Simulation summary

CsFe2P4 in Fddd, double counting: fixed, bands: pbesol, kelvin: 600; PBEsol+DMFT at 600 K with a fixed double counting; minimum of the magnetic-ion character at the VBM and at the CBM (DMFT, 0 if gapless or if the gap is set by a wide band): 0.00 %